* amorphous SiO₂ sandwiched between TiN(001) electrodes with 1.7 additional O atoms/nm², Si atom (bonded to 2 O at 1.66 to 1.76 Å, 1 N at 1.93 Å and 1 Ti at 2.56 Å; 2.9 Å from the defect's centre; 2.0 Å into the amorphous SiO2 from the electrode's outer plane) at H on O's site (2.0 Å into the amorphous SiO2 from the electrode's outer plane) in a stack: LAK ΔSCF on r2SCAN geometries (remark: atoms' shifts narrowly missed their lab check; one small model of the interface; the shift's zero is unsure by a few tenths of an eV; the frozen core made Si's shifts 12% too large in test molecules) Si 2p core-level shift relative to the mean binding energy 3 to 5.5 Å from the metal in defect-free amorphous SiO₂ -2.22 eV
* gaseous ZnC8H17NO2, the monomer of Zn4(C7H14NO2)4(Me)4 (C7H14NO2 has SMILES CC(C)N(C(=O)[O-])C(C)C), derived from the crystal (space group P41, 4 formula units per primitive cell): rev-vdW-DF2 total dipole moment 2.32 D
* surface step Si₂H₆* + F* → SiH₃SiH₂* + HF* on the Si-terminated (112) surface of tetragonal WSi₂ with 14.5 pre-adsorbed F per nm², 1.24 nm² surface supercell: rev-vdW-DF2 (remark: this method missed its lab check on clean surfaces' barriers; the surface itself rearranges; the layer rearranges into a lower form than its reference; the layer has a lower arrangement that the search missed; the layer rearranges into a higher form than its reference, and a lower one may exist; may include a further rebuilding of the surface) activation energy E_a (reference: reactants adsorbed separately) 2.42 eV
* wurtzite gallium nitride, Fe atom occupying a Ga lattice site neighboring a missing Ga atom (FeGa–VGa), spin-polarized, total moment 5 μB at charge state -1 and 6 μB at charge state -2: DD-r2SCAN (remark: may be a broken-symmetry spin state; the spin is unsure; such values missed their lab check) vertical PL energy, conduction band electron captured by the defect at q = -1 1.11 eV, optical ionization energy (vertical) for electron detrapping from charge -2 2.10 eV, vertical luminescence energy for valence-band hole capture, initial defect charge -2 1.59 eV, vertical photoionisation energy for hole release from charge state -1 2.58 eV
* zinc-blende indium phosphide, C atom occupying a P lattice site neighboring a Se atom occupying a P lattice site (CP–SeP), defect charge 0, Cs point symmetry: r2SCAN mean C–In distance over 4 neighbors of the defect C atom in a 64-site cell with one k-point 2.226 Å, total spin magnetic moment 0 Bohr magnetons
* gas-phase ligand exchange Ti(N(CH3)2)2Cl2 + Zn(C2H5)2 → Ti(N(CH3)2)2(C2H5)Cl + Zn(C2H5)Cl: ωB97M-V on a saddle from the learned potential OrbMol-v2 (remark: not checked against measurements; DFT didn't confirm this saddle) singlet transition-state energy without ZPE relative to the free reactants -15.1 kJ/mol
* amorphous Ga-Zn mixed oxide with a molar Ga-to-Zn ratio of 1:2, O atom (bonded to 3 Ga; 2.32 Å from the defect) at an O vacancy holding two H (charge 0; as two H on metals; the missing O was bonded to 2 Ga and 1 Zn; nearest metals Zn at 1.7 Å, Ga at 2.3 Å, Ga at 2.3 Å, Zn at 3.4 Å and Ga at 3.4 Å): HSE06 on r2SCAN geometries (remark: such values missed their lab check; a learned potential made the glass) NQCC C_Q for ¹⁷O 5.27 MHz
* gaseous tfac, name: the neutral radical of the trifluoroacetylacetonato ligand: G0W0@ωB97X-D3(BJ)//ωB97X-D3(BJ) (remark: not checked against measurements) binding energy of the occupied level numbered 7 from the HOMO, degenerate sets counted once 14.0 eV, binding energy of the occupied level numbered 8 from the HOMO, degenerate sets counted once 14.5 eV, binding energy of the occupied level numbered 9 from the HOMO, degenerate sets counted once 14.5 eV, binding energy of the occupied level numbered 10 from the HOMO, degenerate sets counted once 15.4 eV, binding energy of the occupied level numbered 11 from the HOMO, degenerate sets counted once 15.4 eV, binding energy of the occupied level numbered 12 from the HOMO, degenerate sets counted once 15.8 eV